Simulation summary

We ran PET-MAD-S 1.6 (machine-learned potential) on HfThCl<sub>8</sub> (space group I-4m2) and found that its lowest optical phonon at the zone centre (negative if imaginary) is 34.53 cm⁻¹.

When RuPtO<sub>4</sub> (space group Cmmm) (P = 2 GPa) is calculated with r2SCAN, the volume is 10.6 Å³/atom.

When V<sub>2</sub>CuGa (space group P4/mmm) is calculated with LDA, the density of states within about 0.2 eV of the Fermi level is 0.887 states/eV per atom and the mean Fermi velocity is 3.158 10⁵ m/s.

We ran HSE06 on niobium nitride (space group Cm) (using the WN cell parameters) and found that its density of states within about 0.2 eV of the Fermi level is 0.190 states/eV per atom and its mean Fermi velocity is 4.113 10⁵ m/s.